{"formula": "the gas-phase ion-pair formation e⁻ + Ni(PMe3) → Ni⁻ + PMe3⁺ + e⁻", "xc": "B2GP-PLYP-D3(BJ)//ωB97X-D3(BJ)", "remark": "not checked against measurements; the double hybrid and the other functionals disagree; a ground state's spin is unsure", "thermochemical threshold energy at 0 K [eV]": 9.03}
{"formula": "atomic molybdenum on the silicon-terminated (112) face of tetragonal MoSi₂ precovered with oxygen at 12.1 atoms/nm²", "case": "1.24 nm² cell", "xc": "RPBE//rev-vdW-DF2", "remark": "the same calculation in rev-vdW-DF2 missed its lab check on clean surfaces; the surface itself rearranges; the layer rearranges into a higher form than its reference, and a lower one may exist; an adsorbed atom has sunk below the surface; the layer has a lower arrangement that the search missed; may include a further rebuilding of the surface", "formation energy (against Mo(s)) [eV]": 0.65, "change in adsorption energy from the clean surface (positive if weaker) [eV]": 0.17}
{"formula": "gaseous Fe(acac)2", "case": "name: bis(acetylacetonato)iron", "xc": "ωB97M-V//ωB97X-D3(BJ)", "remark": "not checked against measurements; spin-contaminated; not a one-electron transition, so may not be a spectrum's first strong band", "anion vertical detachment energy [eV]": 0.53}
{"formula": "amorphous In-Ga oxide (In:Ga = 1:2)", "case": "In atom (bonded to 5 O; 3.06 Å from the defect) at interstitial H (charge +1; as a hydroxyl; nearest metals Ga at 2.3 Å, In at 2.5 Å, Ga at 2.7 Å, Ga at 2.8 Å and In at 3.1 Å)", "xc": "DFT (r2SCAN)", "remark": "not checked against measurements; a learned potential made the glass; without the cell's charged background, about 0.2 eV higher per unit of positive charge; with the core hole its sign may differ", "initial-state In 1s binding-energy shift (relative to its element's mean in the defect-free film) [eV]": 0.02, "initial-state In 1s binding-energy shift (relative to the same atom without the defect) [eV]": -0.09}
{"formula": "Ga-doped tetragonal (P42/nmc) Hf₀.₅Zr₀.₅O₂ with Ga on 6.25% of cation sites and compensating vacancies on 1.56% of O sites", "case": "clamped to the polar phase's (001) plane at 0% biaxial strain, in its own lowest orientation, one quasi-random Hf15Zr15Ga2O63 cell", "xc": "r2SCAN+rVV10", "remark": "the tetragonal cell is distorted, and is tetragonal only on average", "effective coordination number of Ga": 4.1, "mean bond length of Ga [Å]": 1.888, "effective coordination number of Hf": 6.2, "mean bond length of Hf [Å]": 2.117, "effective coordination number of Zr": 6.4, "mean bond length of Zr [Å]": 2.142}
{"formula": "the reactant complex of the gas-phase silylation RhCl3 + Si2H6 → Rh(SiH3)Cl2 + SiH3Cl", "case": "singlet", "xc": "ωB97X-D3(BJ)", "remark": "a ground state's spin is unsure", "entropy at 298 K and 1 bar relative to the separated reactants [J/(mol K)]": -178.5}
{"formula": "Ir atom dissolved interstitially in amorphous WN", "case": "relaxed from the largest voids, mean over sites", "xc": "DFT (r2SCAN)", "remark": "this method missed its lab check; a learned potential made the glass; the glass settled further at some sites; other atoms move most in some hops; single hops understate the barrier to diffusion", "barrier of the easiest single hop [eV]": 1.42, "solution energy at the easiest hop's saddle (against bulk Ir) [eV]": 2.34}
{"formula": "clean Si(001)-2×1, strained by +1.5% in its plane", "case": "reaction AsH3(g) → AsH2* + H* (dissociative adsorption) at the two atoms of one dimer (bare Si and bare Si), 2.44 nm² cell", "xc": "rev-vdW-DF2//r2SCAN+rVV10", "remark": "not checked against measurements", "adsorption energy before reaction (negative if bound) [eV]": -0.86, "reaction energy (from the separated reactants to the product) [eV]": -2.32}
{"formula": "alpha-Al2O3", "sg": "R-3c", "case": "vacancy of O next to a vacancy of O, charge -1, spin 1/2, about Ci symmetry, nucleus: O with 4 Al at 1.84 to 1.99 Å, 3.97 Å from the atom with the most spin, mean of 2 alike", "xc": "hybrid DFT (HSE06)", "net p spin on the atom (in its PAW sphere) [electrons]": 0.013}
{"formula": "Sn₄Au₃Li", "sg": "P6₃mc", "case": "r2SCAN structure", "xc": "DFT (r2SCAN)", "mean Fermi velocity [×10⁵ m/s]": 8.74}
{"formula": "short-circuited metal-insulator-metal stack (metal: Pt(111), insulator: wurtzite AlN(0001))", "case": "10 cation planes thick, fcc Pt strained to fit the film, abrupt single-domain model", "xc": "LDA on r2SCAN+rVV10 geometries", "remark": "the same calculation in r2SCAN+rVV10 missed its lab check; an electrode reconstructed; includes any change in the interface's bonding", "change in the electron barrier on polarization switching (pointing away from the electrode minus toward it) [eV]": 0.01}
{"formula": "bare copper(111)", "case": "(cyclopentadienyl)tris(dimethylamido)hafnium adsorbed on a full inhibitor layer of 1,2,4-triazole (bound by triazole → C2H2N3* + ½ H2; 5.4 per nm²), less one molecule per cell,, 1.48 nm² cell", "xc": "transition-state theory on r2SCAN+rVV10", "remark": "not checked against measurements; the inhibitors move aside, over an unknown barrier; with estimated vibrations", "Arrhenius activation energy of molecular desorption (250 °C) [eV]": 1.30, "log10 of the prefactor of molecular desorption in s⁻¹ (250 °C)": 19.5, "log10 of the rate constant of molecular desorption in s⁻¹ (150 °C)": 3.9, "log10 of the rate constant of molecular desorption in s⁻¹ (250 °C)": 6.9, "log10 of the rate constant of molecular desorption in s⁻¹ (350 °C)": 8.9}
{"formula": "isolated neutral N–Al diatomic system", "case": "lowest electronic state found, classical scattering by the repulsive part of the potential, by centre-of-mass energy", "xc": "scalar-relativistic r2SCAN", "remark": "not checked against measurements", "momentum-transfer cross section (at 100 eV) [Å²]": 1.85, "momentum-transfer cross section (at 300 eV) [Å²]": 0.922, "momentum-transfer cross section (at 1000 eV) [Å²]": 0.391, "momentum-transfer cross section (at 3000 eV) [Å²]": 0.145}
{"formula": "TaCl5 adsorbed on Mo(110), with half a layer of O in threefold hollows (2×1)", "case": "coverage 0.89 per nm², intact", "xc": "rev-vdW-DF2", "remark": "not checked against measurements; at best metastable, as a reacted form is lower in r2SCAN+rVV10", "adsorption energy (negative if bound) [eV]": -1.77}
{"formula": "gas-phase reaction BiH2(NiPr2) → BiH2 + NiPr2", "xc": "ωB97M-V//PBE0-D3(BJ)", "remark": "not checked against measurements", "bond dissociation enthalpy at 298 K [kJ/mol]": 151.7, "Gibbs energy of reaction at 298 K and 1 bar [kJ/mol]": 99, "Gibbs energy of reaction at 500 K and 1 bar [kJ/mol]": 63, "Gibbs energy of reaction at 700 K and 1 bar [kJ/mol]": 28}
{"formula": "the gas-phase reaction MnI → Mn + I", "xc": "PBE0-D3(BJ)", "bond dissociation enthalpy at 298 K [kJ/mol]": 243.6, "reaction entropy at 298 K and 1 bar [J/(mol K)]": 81}
{"formula": "CH₄ adsorbed at the (011) face of PtSi with Si termination (axis convention b < a < c)", "xc": "rev-vdW-DF2", "zero-point energy change on adsorption [eV]": 0.02, "net Bader charge on the adsorbate [e]": -0.02, "work function change on adsorption (one adsorbate per 1.58 nm²) [eV]": -0.02, "highest harmonic wavenumber of the adsorbate [cm-1]": 3053}
{"formula": "CCCHCC adsorbed on Al/Co-terminated CoAl(110)", "xc": "RPBE//rev-vdW-DF2", "remark": "the same calculation in rev-vdW-DF2 missed its lab check", "formation energy (against CH4(g) and H2(g)) [eV]": 8.46}
{"formula": "gas-phase reaction HfCpCl3 + SiF(OH)(OSiH3)2 → Hf(OSiF(OSiH3)2)Cl3 + CpH", "case": "second reactant: a molecular model of a silanol beside a fluoride; surface modeled: silica", "xc": "r2SCAN-D4//ωB97X-D3(BJ)", "remark": "not checked against measurements", "reaction enthalpy at 298 K [kJ/mol]": 3.7}
{"formula": "gas-phase reaction InH2(NHtBu) → InH + tBuNH2", "xc": "CCSD(T)//PBE0-D3(BJ)", "remark": "not checked against measurements", "activation enthalpy at 298 K (one step) [kJ/mol]": 189.5}
{"formula": "bare Pt(111)", "case": "tricarbonyl(trimethylenemethane)ruthenium adsorbed, 1.07 nm² cell, gas at 10 Pa", "xc": "transition-state theory on r2SCAN+rVV10", "remark": "its electronic state is in doubt; the adsorbed molecule has a nearly broken bond", "log10 of the equilibrium fractional coverage by the intact molecule, ignoring reactions (250 °C)": 0.0}
{"formula": "methyl-functionalized amorphous SiO₂ representing SiOCH (Si-CH₃ density 2.8 nm⁻², OH density 1.4 nm⁻²) after the surface reaction O-H* + MoOCl₄ → O-MoOCl₃* + HCl", "case": "reaction MoOCl3* + H2 → MoHOCl2* + HCl, 1.45 nm² cell", "xc": "optB88-vdW//r2SCAN+rVV10", "remark": "not checked against measurements; one patch of a glass that a learned potential made; the reference surface relaxed to a lower form; the slab may have a lower form", "activation barrier (from the adsorbed state) [eV]": 1.29, "transition-state energy (relative to the separated reactants) [eV]": 1.17, "reaction energy (from the separated reactants to the adsorbed products) [eV]": 0.68, "reaction energy (from the separated reactants to the separated products) [eV]": 0.93, "desorption energy of the gaseous product [eV]": 0.25}
{"formula": "perovskite phase of SrTiO₃", "case": "(001) film at +2% biaxial strain, space group Ima2", "xc": "DFT (LDA)", "remark": "not checked against measurements", "strain energy relative to the stress-free cell [meV per formula unit]": 38.0, "mean in-plane stress (positive if tensile) [GPa]": 4.9}
{"formula": "the reaction CH2OH* → CH2* + OH* on Co(0001)", "xc": "RPBE//rev-vdW-DF2", "activation barrier from the adsorbed reactant [eV]": 0.58}